Simulation summary

compound & space group & system & theory & result \\
\hline
RbBa₃Bi₄O₁₂ & R32, #155 & - & DFT (r2SCAN) & plasma energy (minimum over polarisation directions) 2.94 eV; solar absorptance of a flat surface 54 %; localized surface plasmon resonance quality factor −ε1/ε2 at 633 nm 0.00; R(633 nm) 2 %; visible light transmission (VLT) at 10 nm film thickness 89 %; polarization contrast in reflectance at 633 nm 0 points \\
NaSn₂As₂ & R-3m, #166 & - & r²SCAN+rVV10 & plasma energy (minimum over polarisation directions) 1.96 eV; solar absorptance of a flat surface 59 %; localized surface plasmon resonance quality factor −ε1/ε2 at 1550 nm 0.00; R(1550 nm) 31 %; polarization contrast in reflectance at 1550 nm 2 points \\
InSn₄ & Cmmm, #65 & wavelength: 532, thickness: 10 & DFT (PBEsol) & plasma energy (minimum over polarisation directions) 8.70 eV; median-to-maximum ratio of the plasma frequencies along the three principal axes 0.98; R(532 nm) 88 %; localized surface plasmon resonance quality factor −ε1/ε2 at 532 nm 2.33; lightness in CIE L*a*b* colour space 95; red–green coordinate a* -1 \\
BaPtBi & P-6m2, #187 & - & r²SCAN+rVV10 & plasma energy (minimum over polarisation directions) 2.32 eV; solar absorptance of a flat surface 54 %; volume-normalized absorption cross-section of a small spherical particle in water, averaged over λ = 400–700 nm 21.8 μm² per μm³ \\
YFe₂SiC & Cmcm, #63 & wavelength: 633, thickness: 10 & DFT (PBEsol) & plasma energy (minimum over polarisation directions) 2.03 eV; R(633 nm) 49 %; localized surface plasmon resonance quality factor −ε1/ε2 at 633 nm 0.00; lightness in CIE L*a*b* colour space 75; red–green coordinate a* 1; b* 1 \\
B2 ScPt & Pm-3m & - & DFT (r2SCAN) & plasma energy (minimum over polarisation directions) 7.44 eV; solar absorptance of a flat surface 34 %; localized surface plasmon resonance quality factor −ε1/ε2 at 633 nm 0.98; R(633 nm) 64 %; visible light transmission (VLT) at 10 nm film thickness 57 %; polarization contrast in reflectance at 633 nm 0 points \\
Li₂MgPb₃ & P4/mmm, #123 & wavelength: 633, thickness: 10 & DFT (PBEsol) & plasma energy (minimum over polarisation directions) 8.50 eV; median-to-maximum ratio of the plasma frequencies along the three principal axes 1; R(633 nm) 93 %; localized surface plasmon resonance quality factor −ε1/ε2 at 633 nm 5.69; lightness in CIE L*a*b* colour space 95; red–green coordinate a* -7 \\
Li₂MgHg & F-43m, #216 & - & DFT (r2SCAN) & plasma energy (minimum over polarisation directions) 7.12 eV; solar absorptance of a flat surface 22 %; localized surface plasmon resonance quality factor −ε1/ε2 at 250 nm 1.36; R(250 nm) 61 %; visible light transmission (VLT) at 10 nm film thickness 69 %; polarization contrast in reflectance at 250 nm 0 points \\
LiPdAl2 & Fm-3m & - & DFT (r2SCAN) & plasma energy (minimum over polarisation directions) 7.27 eV; solar absorptance of a flat surface 34 %; localized surface plasmon resonance quality factor −ε1/ε2 at 800 nm 4.03; R(800 nm) 89 %; visible light transmission (VLT) at 10 nm film thickness 61 %; polarization contrast in reflectance at 800 nm 0 points \\
AcB₆ & Pm-3m, #221 & wavelength: 555, thickness: 10 & DFT (PBEsol) & plasma energy (minimum over polarisation directions) 5.86 eV; median-to-maximum ratio of the plasma frequencies along the three principal axes 1; optical transmission window width above the lowest-energy plasmon 0.20 eV; R(555 nm) 18 %; localized surface plasmon resonance quality factor −ε1/ε2 at 555 nm 0.00; lightness in CIE L*a*b* colour space 47 \\
MgRhSi & Pnma & wavelength: 633, thickness: 10 & DFT (PBEsol) & plasma energy (minimum over polarisation directions) 3.56 eV; median-to-maximum ratio of the plasma frequencies along the three principal axes 0.71; R(633 nm) 57 %; localized surface plasmon resonance quality factor −ε1/ε2 at 633 nm 0.30; lightness in CIE L*a*b* colour space 77; red–green coordinate a* 5 \\
Ba₂N₂Te & C2/m, #12 & - & r²SCAN+D3 & plasma energy (minimum over polarisation directions) 0.43 eV; solar absorptance of a flat surface 70 % \\
Y2Mg2In & I4/mmm & wavelength: 250, thickness: 10 & DFT (r2SCAN) & plasma energy (minimum over polarisation directions) 2.92 eV; lowest plasmon energy 12.02 eV; lightness in CIE L*a*b* colour space 81; width of the photon-energy interval showing hyperbolic behaviour 0.00 eV \\
Nb₃N₄ & Pm-3m, #221 & - & DFT (r2SCAN) & plasma energy (minimum over polarisation directions) 7.07 eV; solar absorptance of a flat surface 37 %; visible light transmission (VLT) at 200 nm film thickness 0.0 % \\
ThNiAsN & P4/nmm & - & r²SCAN+rVV10 & plasma energy (minimum over polarisation directions) 0.75 eV; solar absorptance of a flat surface 59 %; localized surface plasmon resonance quality factor −ε1/ε2 at 633 nm 0.00; R(633 nm) 36 % \\
Li₃Au₃GeBi₂ & Imm2, #44 & - & DFT (r2SCAN) & plasma energy (minimum over polarisation directions) 3.90 eV; solar absorptance of a flat surface 35 %; localized surface plasmon resonance quality factor −ε1/ε2 at 633 nm 1.27; R(633 nm) 71 %; visible light transmission (VLT) at 10 nm film thickness 53 %; polarization contrast in reflectance at 633 nm 4 points \\